With the study of a defect (r2SCAN, against HSE06's band edges), we obtain for a H interstitial defect (H_i) in anti-Ruddlesden-Popper Sr4Sb2O (I4/mmm) a defect formation energy at mid-gap under the most favorable growth conditions of 1.22 eV.
Calculations on CsAsSeS5 (Pnma) with r2SCAN+rVV10 yield a modulus of rigidity of 4 GPa and a Young's modulus of 10 GPa.
Calculations on L12 Cu3Ag (Pm-3m) with r2SCAN+rVV10 yield a computed band gap E_g of 0.00 eV.
With DFT-r2SCAN, we obtain for a CoLaSi3(0 1 0) slab (C2/m) (no spin) a vacuum work function of 3.86 eV.
With r2SCAN+rVV10, we obtain for CdHg8PbTl2Rb4S16 (P1) a formation enthalpy of -0.49 eV atom⁻¹.
With the study of doping limits (r2SCAN, against HSE06's band edges), we obtain for Ru4SeS7 (Pm) a depth of the n-type pinning level below the bottom of the conduction band of -0.75 eV and a p-type Fermi-level pinning energy above the valence-band maximum of -0.32 eV.
Calculations on a SnMgP2(1 0 2) slab (I-42d) with DFT-r2SCAN yield an E_surf of 0.82 J/m2.
With r2SCAN+rVV10, we obtain for a ZnMg3Te4(2 1 0) slab (P-43m) an E_surf of 0.57 J/m2.
Calculations on InAgSe2 (R-3m) with DFT-r2SCAN yield a net magnetization of 0.00 μB per atom.
With DFT-r2SCAN, we obtain for Co2Mo3Si3 (Pm) a density ρ of 8.18 g/cm³, a ΔE vs. competing phases of 77 meV atom⁻¹, a cohesion energy of 5.39 eV atom⁻¹ and a Fermi-level density of states of 0.52 per eV per atom.
With DFT-r2SCAN, we obtain for MgRh2IrGaGe (Pnma) a bulk modulus B of 184 GPa.
With DFT-r2SCAN, we obtain for Al23LuB48 (P-62m) a net magnetization of 0.00 μB per atom.
Calculations on a RuHg10PbSe4S8(1 -2 1) slab (P1) with r2SCAN+rVV10 (remark: may be polar) yield an E_surf of 0.39 J/m2.
Calculations on an Os4Ta3Li(2 1 1) slab (Im-3m) with DFT-r2SCAN yield an E_surf of 3.24 J/m2.
With DFT-r2SCAN, we obtain for LaCu4Al (Cmmm) a formation enthalpy of -0.28 eV atom⁻¹.
With DFT-r2SCAN, we obtain for the (100) surface of Li16Zn8Al16Se37S2 (P1) an E_surf of 0.56 J/m2.
With DFT-r2SCAN, we obtain for a TiAgO2F(0 1 1) slab (Ima2) (remark: may be polar) an E_surf of 0.78 J/m2.
Calculations on Hg4Ti6Ta4O25 (P-1) with r2SCAN+U yield a modulus of rigidity of 44 GPa and a Young's modulus of 114 GPa.
With r2SCANh, we obtain for GaCu2BS4 (I-4) a net magnetization of 0.00 μB per atom.
With DFT-r2SCAN, we obtain for GeN (P3m1) a net magnetization of 0.00 μB per atom.
With optB86b-vdW, we obtain for Dy15Ca2I16Cl31 (P1) a formation enthalpy of -2.08 eV atom⁻¹.
With r2SCAN+DMFT at 600 K, we obtain for Hf15TiO9N15 (R3) (double counting: following, kelvin: 600) a percentage of magnetic-ion-derived states at the poorer edge of the DMFT gap E_g, reported as 0 if E_g is zero or set by a wide band of 32 %.
With r2SCAN+rVV10, we obtain for Ga18La12Cs5Ge10 (Pmm2) a computed band gap E_g of 0.00 eV.
With DFT-r2SCAN, we obtain for a Be2CdCaF8(1 0 5) slab (I-4) an E_surf of 0.69 J/m2.